## monoclinic hafnium oxide (P2<sub>1</sub>/c, monoclinic), complex formed by C incorporated on the O sublattice and Si incorporated on the Hf sublattice, on O bonded to 4 Hf at 2.20 Å on average, magnetization 1 μB per cell at charge +1 and 0 μB per cell at charge 0
HSE results
remark: it has rearranged away from the named sites; one charge is never the lowest (negative U); such values missed their lab check
full width at half maximum of the emission band at 0 K for electron capture at charge +1: 0.52 eV